{"compound": "(100) Y3AlO6 surface", "space_group": "Cmc21", "method": "the study of adsorption in HSE06 (starting from r²SCAN's structures)", "adsorption energy of F by HSE06 [eV]": -0.312}